Computed values

With r2SCAN, we obtain for an O atom (bonded to 1 In, 1 Ga and 1 Zn; 3.56 Å from the defect) at interstitial H (charge +1; as a hydroxyl; nearest metals In at 2.7 Å, In at 2.8 Å, Zn at 2.9 Å, In at 3.2 Å and In at 3.6 Å) in amorphous InGaZnO4 of low density (4.75 g/cm³) (remark: such values missed their lab check; a learned potential made the glass; includes a lasting rearrangement of the glass) an electric quadrupole coupling constant C_Q of the O-17 nucleus of 5.21 MHz and a η (EFG) of 0.22. With r2SCAN+rVV10, we obtain for a freestanding (01-12)-oriented α-Al2O3 (corundum structure, R-3c) film 8 cation layers thick (4.8 × 4.8 × 13.0 Å cell setting, -2% equibiaxial strain, adsorbate-free) (remark: not checked against measurements) an interlayer separation Δz between cation planes 1 and 2 (plane 1 at the surface, two-face average) of 1.327 Å, an interlayer separation Δz between cation planes 2 and 3 (plane 1 at the surface, two-face average) of 2.112 Å, an interlayer separation Δz between cation planes 3 and 4 (plane 1 at the surface, two-face average) of 1.457 Å and an interlayer separation Δz between cation planes 4 and 5 (plane 1 at the surface, two-face average) of 2.059 Å. With transition-state theory on HSE06-D3(BJ)//r2SCAN+rVV10, we obtain for (cyclopentadienyl)indium adsorbed on a-SiO2 slab with 4.1 surface OH per nm² (1.45 nm² surface unit cell, gas-phase pressure of 10 Pa) (remark: not checked against measurements; one patch of a glass that a learned potential made; the reference surface relaxed to a lower form; the slab has a lower form) a base-10 logarithm of the equilibrium fractional coverage of the intact adsorbate at 250 °C, without reactions of -3.8. With r2SCAN, we obtain for complex of one oxygen vacancy and 2 fluorine atoms near the a-HfO2/a-InGa3Zn2O8 interface (2.0 Å from interface 1 on the amorphous HfO2 side) (remark: one site in one model; shallow levels aren't counted; includes a wider rearrangement of the stack) an equilibrium trap charge state with EF at Ev of a-InGa3Zn2O8 of 2 e and an equilibrium charge state at EF = EC in a-InGa3Zn2O8 of 0.00 e. With PBEsol, we obtain for polar orthorhombic (Pca21) HfO2 with In on 6.25% of the cation sites and compensating vacancies on 1.56% of the O sites (stress-free, one quasi-random Hf30In2O63 cell, uniform polarization reversal through the tetragonal structure) (remark: not checked against measurements) a barrier height for polarization switching of 61.5 meV per formula unit, an energy of the switched state relative to the initial state, with the dopant sites unchanged of -0.8 meV per formula unit and a spontaneous polarization Ps (half the switched charge along c) of 50.5 μC cm⁻². Calculations on the gas-phase dissociation SiCl2(NEtMe) → SiCl(NEtMe) + Cl with B2GP-PLYP-D3(BJ)//ωB97X-D3(BJ) (remark: not checked against measurements) yield a bond dissociation energy at 0 K of 2.68 eV. Calculations on the reaction Si-H + HBr → Si-Br + H2 of one molecule with one Si-H bond in hydrogenated a-SiCN containing 39 atom % H (Si36N22C28H54 supercell) (for one typical Si–H bond of length 1.47 Å, with Si bound to 1 H and 3 N and the departing H bound to 1 Si) with transition-state theory on r2SCAN+rVV10 (remark: not checked against measurements; the glass is a bond-switching model; no tunnelling or back reaction) yield a log10 of the attempt frequency in s⁻¹ at 900 °C, including the zero-point energy factor of 12.7. Calculations on an adatom of Na on free-standing monolayer 2H-WSe2 with HSE06 (remark: depends on the cell's size; not checked against measurements) yield a formation enthalpy of the neutral defect with respect to bcc Na of 0.51 eV. Calculations on F⁻-induced Si–C bond rupture in Si(OH)3-CH2SiH3 (a molecular model of SiC or SiCO) in aqueous media (with 6 extra explicit water molecules and 1 M etchant, via an associative route) with ωB97M-V/SMD//B3LYP-D4 (remark: this method missed its lab check) yield a ΔE‡_elec(gas) contribution to ΔG‡ (25 °C) of 133.8 kJ/mol, a continuum solvation contribution to the Gibbs energy of activation at 25 °C of 13.4 kJ/mol, a ZPE part of the Gibbs barrier (25 °C) of -13.9 kJ/mol, a thermal enthalpy contribution to the Gibbs free energy of activation at 25 °C of 2.5 kJ/mol and an entropic component of the activation free energy (−TΔS, 25 °C) of -3.7 kJ/mol. Calculations on a Cd_Ga-V_N pair in wurtzite GaN in P63mc (net magnetization 1 μB (q = +1), 0 μB (q = 0)) with HSE06 (remark: one charge is never the lowest (negative U); such values missed their lab check) yield a lattice relaxation energy in charge state +1, starting from the relaxed structure of charge state 0 of 0.70 eV, a Huang–Rhys factor S for relaxation in charge state +1 from the geometry of charge state 0 of 30, an effective phonon energy at charge +1, +1/0 configuration coordinate of 19 meV, a lattice relaxation energy in charge state 0, starting from the relaxed structure of charge state +1 of 0.85 eV, a Huang–Rhys factor S for relaxation in charge state 0 from the geometry of charge state +1 of 31 and an effective phonon energy at charge 0, +1/0 configuration coordinate of 24 meV. Calculations on one Cl atom captured by the Si monovacancy in RuSi in Pm-3m (Cl adjacent to 8 Ru and 6 Si) with r2SCAN yield a shortest Cl-Ru interatomic distance of 2.63 Å, a shortest Cl-Si interatomic distance of 2.95 Å and an off-centre distance of chlorine from the closest ideal silicon site (vacated) of 0.00 Å. With RPBE//rev-vdW-DF2, we obtain for the reaction CH3C(CH)CHC(CH2)CH3* + O* → CH3C(CH)CHC(CH)CH3* + OH* on Ru(10-15) an Ea relative to separately adsorbed reactants of 1.49 eV. With r2SCAN, we obtain for an O atom (bonded to 3 Ga; 3.93 Å from the defect) at interstitial H (charge -1; as a hydroxyl; nearest metals Ga at 2.3 Å, Zn at 2.8 Å, Ga at 3.0 Å, Ga at 3.1 Å and Ga at 3.1 Å) in amorphous oxide of Ga and Zn in the atomic ratio 5:1 (remark: such values missed their lab check; a learned potential made the glass; metals trap two of the electrons, and in HSE06 such forms are almost never as stable as charge +1) an electric quadrupole coupling constant C_Q of the O-17 nucleus of 5.44 MHz and a η (EFG) of 0.67. Calculations on the reaction Hf(NMe2)4 → Hf(NMe2)3* + NMe2* (dissociative adsorption) on bare hexagonal La2O3(0001) (1.20 nm² surface cell) with r2SCAN+rVV10 (remark: this method missed its lab check on barriers; the saddle may be that of another motion) yield a forward reaction barrier from the adsorbed state of 1.03 eV, a transition-state energy relative to the separated reactants of -1.63 eV, a backward reaction barrier of 0.02 eV and an overall energy barrier (largest rise from any state to a later one) of 1.03 eV. With RPBE//r2SCAN+rVV10, we obtain for the reaction Cl* + H* → HCl(g) (recombinative desorption) at neighbouring atoms of two dimers in one row (Ge-Cl and Ge-H) on otherwise H-covered germanium(001)-2×1, strained by −3.0% in-plane (2.41 nm² surface cell) (remark: r2SCAN+rVV10 missed its lab check on barriers; a lower path may exist; the saddle may be that of another motion) an activation energy of 1.64 eV, a ΔE‡_rev (adsorbed products) of 0.01 eV and an overall kinetic barrier for reaction and desorption (largest cumulative climb between any state and a later one) of 1.64 eV. Calculations on erbium-doped tetragonal HfO2 (space group P42/nmc) with Er on 6.25% of its cation sites and compensating vacancies on 1.56% of its O sites (+2% biaxial strain relative to the polar phase's (111) plane, lowest-energy orientation for this phase, one Hf30Er2O63 SQS cell) with r2SCAN+rVV10 (remark: the tetragonal cell is distorted, and is tetragonal only on average) yield a mean BEC of Er of 3.92 e, a mean BEC of Hf of 5.17 e and a mean BEC of O of -2.59 e. Calculations on a shorted capacitor of wurtzite Al0.67Sc0.33N (0001) between Al(111) electrodes (10 cation planes thick, ordered alloy with zigzag chains of the rarer cation, fcc Al strained to fit the film, abrupt single-domain model) with PBEsol on r2SCAN+rVV10 geometries (remark: not checked against measurements; an electrode reconstructed) yield an E⊥ in the film (normal to the film plane, negative if opposing P) of 0.6 MV/cm. With B2GP-PLYP-D3(BJ)//ωB97X-D3(BJ), we obtain for gaseous RhCp(C4H6) (name: (butadiene)(cyclopentadienyl)rhodium) (remark: not checked against measurements; the ion is at best metastable) an AEA of -0.43 eV and a vertical detachment energy of the anion of 0.47 eV. With rev-vdW-DF2//r2SCAN+rVV10, we obtain for W(NtBu)2(NMe2)2 adsorbed on Si(111), with one CH3 on each top Si atom (coverage 0.65 per nm², intact) (remark: not checked against measurements) an adsorption energy (negative if bound) of -0.58 eV. With r2SCAN+rVV10, we obtain for antipolar orthorhombic (Pbca) HfO2 with Al on 12.5% of the cation sites and compensating vacancies on 3.12% of the O sites, with the dopants filling adjacent cation planes in turn, normal to the polar phase's a axis (supercell of Hf28Al4O62, σij = 0 for all components) a mean qB(Al) of 2.59 e, a mean qB(Hf) of 2.73 e and a mean qB(O) of -1.40 e. Calculations on the Σ7 (321)[-111] symmetric tilt grain boundary in bcc W (loaded normal to the GB at 0 K, lateral dimensions fixed, 60-site bicrystal, minimum width 5.5 Å, GB spacing 13 Å, 450 eV cutoff, strain relative to the clean bicrystal length, tension positive) with PBEsol (remark: not fully relaxed) yield a normal stress at 12% elongation of 16.7 GPa. Calculations on CH2CHCH adsorbed on Al-terminated θ-CuAl2(001) with optB88-vdW//rev-vdW-DF2 (remark: the same calculation in rev-vdW-DF2 missed its lab check) yield an energy of formation from CH4(g) and H2(g) of 2.46 eV. With r2SCAN+rVV10//rev-vdW-DF2, we obtain for SiH2(CH3)2(ads) → SiH(CH3)2(ads) + H(ads) on the Mo(110) surface (remark: the same calculation in rev-vdW-DF2 missed its lab check; it probably has a faster way to split) an activation barrier relative to the adsorbed reactant of 0.02 eV and a transition-state energy relative to the gas-phase reactant of -2.39 eV. Calculations on Mg_i in ferroelectric LiNbO3 (under the most favourable growth conditions for the dopant, Δμ_Mg = -2.47 eV relative to the elemental phase) with r2SCAN with HSE06 band edges (remark: a lower state may be missing; the guest may have taken a host atom's site; not checked against measurements) yield a formation energy (charge +2, Fermi level at VBM) of -6.97 eV and a formation energy with the Fermi level at midgap of -1.94 eV. With r2SCAN, we obtain for Fd-3m Si_(1−x)Tl_x with x = 1.56% (7.7×10²⁰ substitutional Tl atoms per cm³) (periodically repeated neutral dopants, lattice constants fixed at the undoped r2SCAN values, no SOC) (remark: the same calculation in HSE06 missed its lab check; the mass is rough, as the band is strongly mixed) a free-hole optical mass m_opt of 0.379 mₑ and a bare plasma frequency ωp of 1.68 eV. With ωB97M-V/SMD//B3LYP-D4 with no outer waters, we obtain for the aqueous conversion of [ZrF3(OH)(H2O)4] (dodecahedral, singlet) to [ZrF3(OH)(H2O)3] (capped octahedral, singlet) (liquid water as the balancing species) (remark: not checked against measurements) a ΔG⦵ at 25 °C of 3.7 kJ/mol. With rev-vdW-DF2//r2SCAN+rVV10, we obtain for HCOOH adsorbed on the clean m-ZrO2(-111) surface (molecularly adsorbed at 0.75 per nm²) (remark: at best metastable, as a reacted form is lower in r2SCAN+rVV10) an adsorption energy (negative if bound) of -1.22 eV. With ωB97M-V//PBE0-D3(BJ), we obtain for the gas-phase reaction WF6(SMe2) → WF6 + Me2S (remark: this method missed its lab check) a ΔH_diss(298 K) of the bond of 15.7 kJ/mol, a reaction Gibbs free energy at 298 K and 1 bar of -31 kJ/mol, a reaction Gibbs free energy at 500 K and 1 bar of -63 kJ/mol and a reaction Gibbs free energy at 700 K and 1 bar of -95 kJ/mol. With transition-state theory on optB88-vdW//r2SCAN+rVV10, we obtain for the reaction Si(nPr)(OMe)3 → Si(nPr)(OMe)2* + OMe* (Si(nPr)(OMe)3 = trimethoxy(propyl)silane) on Cu2O(100) model of the Cu native oxide, with 5.6 bridging OH sites per nm² (1.43 nm² surface unit cell, gas-phase pressure of 10 Pa) (remark: r2SCAN+rVV10 missed its lab check on sticking probabilities; a lower path may exist; a product has no bond to the surface, and might desorb; the product can fall back, so it assumes a further step that takes 1 s; with estimated vibrations) a base-10 logarithm of the per-site net rate in s⁻¹ at 150 °C, assuming no competing reactions of -5.7, a base-10 logarithm of the per-site net rate in s⁻¹ at 250 °C, assuming no competing reactions of -5.8, a base-10 logarithm of the per-site net rate in s⁻¹ at 350 °C, assuming no competing reactions of -7.4 and a base-10 logarithm of the per-site net rate in s⁻¹ at 450 °C, assuming no competing reactions of -8.8. Calculations on an O atom (bonded to 1 In and 3 Zn; 3.09 Å from the defect) at an O vacancy holding one H (charge +1; as H on metal; the missing O was bonded to 4 In; nearest metals In at 2.1 Å, In at 2.2 Å, In at 2.8 Å, Zn at 3.2 Å and In at 3.2 Å) in amorphous In-Zn oxide (In:Zn = 1:1) with r2SCAN (remark: such values missed their lab check; a learned potential made the glass; includes a lasting rearrangement of the glass) yield an electric quadrupole coupling constant C_Q of the O-17 nucleus of 3.84 MHz and a η (EFG) of 0.80. With transition-state theory on optB88-vdW//r2SCAN+rVV10, we obtain for AlCl3 adsorbed on a full inhibitor layer of butanethiol (bound by BuSH → C4H9S* + ½ H2; 6.1 per nm²) on clean Cu(111) (1.48 nm² surface unit cell, gas-phase pressure of 10 Pa) (remark: not checked against measurements; with estimated vibrations) a base-10 logarithm of the equilibrium fractional coverage of the intact adsorbate at 250 °C, without reactions of -7.8. With ωB97M-V without VV10//ωB97X-D3(BJ), we obtain for gaseous InMe2(dmp) (name: (3-dimethylaminopropyl)dimethylindium (DADI)) (remark: not checked against measurements) an isotropic static electronic polarizability of 19.7 Å^3.